{"formula": "Nd2Zn5Sn", "sg": "Cmcm", "xc": "DFT-r2SCAN", "Tc for a Coulomb pseudopotential of 0.10 with 4f moments neglected [K]": 0.64, "Tc for a Coulomb pseudopotential of 0.16 with 4f moments neglected [K]": 0.11}
{"formula": "DyNi4B", "sg": "P6/mmm", "xc": "DFT-r2SCAN", "Tc for a Coulomb pseudopotential of 0.10 with 4f moments neglected [K]": 0.00, "Tc for a Coulomb pseudopotential of 0.16 with 4f moments neglected [K]": 0.00}
{"formula": "SmZn2", "sg": "Imma, no. 74", "xc": "DFT-r2SCAN", "Tc for a Coulomb pseudopotential of 0.10 with 4f moments neglected [K]": 4.0, "Tc for a Coulomb pseudopotential of 0.16 with 4f moments neglected [K]": 2.1}
{"formula": "ErNiGa4", "sg": "Cmcm, no. 63", "xc": "DFT-r2SCAN", "Tc for a Coulomb pseudopotential of 0.10 with 4f moments neglected [K]": 1.2, "Tc for a Coulomb pseudopotential of 0.16 with 4f moments neglected [K]": 0.29}
{"formula": "DyAl", "sg": "Pbcm", "xc": "DFT-r2SCAN", "Tc for a Coulomb pseudopotential of 0.10 with 4f moments neglected [K]": 0.00, "Tc for a Coulomb pseudopotential of 0.16 with 4f moments neglected [K]": 0.00}
{"formula": "Dy3Cu4Ge4", "sg": "Immm", "xc": "DFT-r2SCAN", "Tc for a Coulomb pseudopotential of 0.10 with 4f moments neglected [K]": 0.00, "Tc for a Coulomb pseudopotential of 0.16 with 4f moments neglected [K]": 0.00}
{"formula": "SmAuAl", "sg": "Pnma, no. 62", "xc": "DFT-r2SCAN", "Tc for a Coulomb pseudopotential of 0.10 with 4f moments neglected [K]": 1.7, "Tc for a Coulomb pseudopotential of 0.16 with 4f moments neglected [K]": 0.56}
{"formula": "ErCoSi2", "sg": "Cmcm", "xc": "DFT-r2SCAN", "Tc for a Coulomb pseudopotential of 0.10 with 4f moments neglected [K]": 1.8, "Tc for a Coulomb pseudopotential of 0.16 with 4f moments neglected [K]": 0.47}